Simulation summary

According to r²SCAN, monoclinic TiAl₂ZnN₄ (Pc) (remark: without LO-TO splitting) has a maximum zone-center phonon frequency (no LO-TO splitting) of 776 1/cm.

At the r²SCAN level, hexagonal AuAg₄Sr (21-30) (P-6m2) shows a surface energy σ of 0.88 J/m^2.

According to HSEsol, AgNiCoO4 (P21) has a computed lowest direct bandgap of 2.18 eV, a mass density of 6.15 g/cm^3 and a ΔE vs. competing phases of 86 meV per atom.

According to r2SCAN+rVV10, tetragonal Zn₂Pt₃Te (I4/mmm) has a bulk modulus of 94 GPa.

At the r2SCAN, from the Fermi surface level, orthorhombic In₃Li₂Ge₃ (Imm2) shows an average plasma frequency ω_p of 4.00 eV.

According to HSE, trigonal V₄Ta₂O₉ (P-3c1) has a computed lowest direct bandgap of 2.00 eV and a computed energy gap including spin-orbit interaction of 1.76 eV.

According to GGA-PBEsol, hexagonal Ag₂Pd₂Li (P6₃/mmc) has a formation energy per atom of -0.17 eV atom⁻¹.

According to r²SCAN, monoclinic NiFeAs₆ (C2/m) has a volume per atom of 17.5 Å3/atom.